DFT results

In3Ge2 (P-3m1); r2SCAN; net spin moment 0.00 μB per atom
Ti$_{2}$RuO (P4/mmm); r2SCAN; net spin moment 0.00 μB per atom
Fe$_{3}$Ni$_{24}$Ge$_{4}$Sb (Pm$\bar{3}$m); r2SCAN; net spin moment 0.60 μB per atom
CaZrO (R3m); r2SCAN; net spin moment 0.00 μB per atom
AuVSe$_{3}$ (P2$_{1}$/m); r2SCAN+rVV10 (remark: the magnetic order is undecided); net spin moment 0.22 μB per atom
Sr$_{4}$SiSe$_{2}$ (I$\bar{4}$2d); r2SCAN; net spin moment 0.00 μB per atom
V$_{6}$ZnSn (P4/mmm); r2SCAN; net spin moment 0.00 μB per atom
Sc$_{2}$Ag$_{3}$Ge$_{3}$ (Pmmn); r2SCAN; net spin moment 0.00 μB per atom
Sc2OH4 (R3m); r2SCAN; net spin moment 0.00 μB per atom
NiGa (P2$_{1}$3); r2SCAN; net spin moment 0.00 μB per atom
InAlSnO$_{5}$ (C2/m); r2SCAN+rVV10; net spin moment 0.00 μB per atom
Fe$_{2}$Ni$_{2}$Ir (P4/nmm); r2SCAN (remark: the magnetic order is undecided); net spin moment 1.30 μB per atom